First-principles data

According to PET-OMAD-S+D3(BJ) (machine-learned potential), Sb6S3Se2Te4 [Cm] (remark: without LO-TO splitting) has a maximum zone-center phonon frequency (no LO-TO splitting) of 247 cm⁻¹.
At the PBEsol level, Tl2ZrBr6 [C2/m] (remark: without LO-TO splitting) shows a maximum zone-center phonon frequency (no LO-TO splitting) of 222 cm⁻¹.
According to PET-OMat-S (machine-learned potential), IrCoNi2Al4 [I4mm] (remark: without LO-TO splitting) has a maximum zone-center phonon frequency (no LO-TO splitting) of 369 cm⁻¹.
At the r2SCAN level, Fe2Pd8Ag [C2/m] (remark: without LO-TO splitting) shows a maximum zone-center phonon frequency (no LO-TO splitting) of 216 cm⁻¹.
At the MACE-MPA-0 (machine-learned potential) level, LaHfAu2Ga2 [P-6m2] (remark: without LO-TO splitting) shows a maximum zone-center phonon frequency (no LO-TO splitting) of 198 cm⁻¹.
At the rVV10 level, ordered In0.875Ga0.125Se0.625S0.375 [Pm] (remark: without LO-TO splitting) shows a maximum zone-center phonon frequency (no LO-TO splitting) of 276 cm⁻¹.
According to EAM (force field), TiPtCuAl [F-43m] (remark: without LO-TO splitting) has a maximum zone-center phonon frequency (no LO-TO splitting) of 235 cm⁻¹.
At the PBEsol level, ScPd5Ag2 [I4/mmm] (remark: without LO-TO splitting) shows a maximum zone-center phonon frequency (no LO-TO splitting) of 219 cm⁻¹.
At the PBEsol level, CoAu3Cu2Sn6 [C2/m] (remark: without LO-TO splitting) shows a maximum zone-center phonon frequency (no LO-TO splitting) of 242 cm⁻¹.
According to SevenNet-l3i5 (machine-learned potential), Au2Ag3Zn6 [C2/m] (remark: without LO-TO splitting) has a maximum zone-center phonon frequency (no LO-TO splitting) of 201 cm⁻¹.
At the PBEsol level, Ti2Mo2N3 [I4/mmm] (remark: without LO-TO splitting) shows a maximum zone-center phonon frequency (no LO-TO splitting) of 670 cm⁻¹.
According to MACE-MPA-0 (machine-learned potential), MnFe3PtNi3 [Imm2] (remark: without LO-TO splitting) has a maximum zone-center phonon frequency (no LO-TO splitting) of 255 cm⁻¹.
At the MACE-MPA-0 (machine-learned potential) level, ordered Cd0.8Hg0.2O [C2/m] (remark: without LO-TO splitting) shows a maximum zone-center phonon frequency (no LO-TO splitting) of 387 cm⁻¹.
According to MACE-MPA-0 (machine-learned potential), RuFeIr4 [Pmmm] (remark: without LO-TO splitting) has a maximum zone-center phonon frequency (no LO-TO splitting) of 200 cm⁻¹.
According to PET-OMat-S (machine-learned potential), Zr5NbC6 [C2/m] (remark: without LO-TO splitting) has a maximum zone-center phonon frequency (no LO-TO splitting) of 656 cm⁻¹.
At the PET-OMat-S (machine-learned potential) level, NiCu8 [I4/mmm] (remark: without LO-TO splitting) shows a maximum zone-center phonon frequency (no LO-TO splitting) of 230 cm⁻¹.
At the PET-OMat-S (machine-learned potential) level, LaFe2Si [R-3m] (remark: without LO-TO splitting) shows a maximum zone-center phonon frequency (no LO-TO splitting) of 399 cm⁻¹.
According to PET-OMat-S (machine-learned potential), CaCu4Zn2 [I4/mmm] (remark: without LO-TO splitting) has a maximum zone-center phonon frequency (no LO-TO splitting) of 254 cm⁻¹.
According to SevenNet-l3i5 (machine-learned potential), Mg3La4Co2 [P2/m] (remark: without LO-TO splitting) has a maximum zone-center phonon frequency (no LO-TO splitting) of 239 cm⁻¹.
At the MACE-MPA-0 (machine-learned potential) level, CaIrSn [P-62m] (remark: without LO-TO splitting) shows a maximum zone-center phonon frequency (no LO-TO splitting) of 182 cm⁻¹.
According to MACE-MPA-0 (machine-learned potential), CoNi4 [C2/m] (remark: without LO-TO splitting) has a maximum zone-center phonon frequency (no LO-TO splitting) of 262 cm⁻¹.
At the MACE-MPA-0 (machine-learned potential) level, LaMn6Sn4Ge2 [P6/mmm] (remark: without LO-TO splitting) shows a maximum zone-center phonon frequency (no LO-TO splitting) of 207 cm⁻¹.
At the PET-OMat-S (machine-learned potential) level, Co3PtNi2 [C2/m] (remark: without LO-TO splitting) shows a maximum zone-center phonon frequency (no LO-TO splitting) of 268 cm⁻¹.
At the SevenNet-0 (machine-learned potential) level, RbCoBiCl6 [P312] (remark: without LO-TO splitting) shows a maximum zone-center phonon frequency (no LO-TO splitting) of 243 cm⁻¹.
According to PET-OMat-S (machine-learned potential), PbMn2Cl6 [P-31m] (remark: without LO-TO splitting) has a maximum zone-center phonon frequency (no LO-TO splitting) of 240 cm⁻¹.
At the SevenNet-0 (machine-learned potential) level, Y5AsSb4 [I4/mmm] (remark: without LO-TO splitting) shows a maximum zone-center phonon frequency (no LO-TO splitting) of 173 cm⁻¹.
According to PET-OMAD-S (machine-learned potential), Nb3WMo2 [Imma] (remark: without LO-TO splitting) has a maximum zone-center phonon frequency (no LO-TO splitting) of 246 cm⁻¹.
According to rVV10, As3Se4 [R-3m] (remark: without LO-TO splitting) has a maximum zone-center phonon frequency (no LO-TO splitting) of 197 cm⁻¹.
At the MACE-MPA-0 (machine-learned potential) level, Ag3Cu2 [P4/nmm] (remark: without LO-TO splitting) shows a maximum zone-center phonon frequency (no LO-TO splitting) of 212 cm⁻¹.
According to PBEsol, BaGdO3 [R-3c] (remark: without LO-TO splitting) has a maximum zone-center phonon frequency (no LO-TO splitting) of 565 cm⁻¹.
According to PET-MAD-S 1.6 (machine-learned potential), CaPdGe [P21/c] (remark: without LO-TO splitting) has a maximum zone-center phonon frequency (no LO-TO splitting) of 232 cm⁻¹.
According to MACE-MPA-0 (machine-learned potential), Zr3Ta2C5 [C2/m] (remark: without LO-TO splitting) has a maximum zone-center phonon frequency (no LO-TO splitting) of 665 cm⁻¹.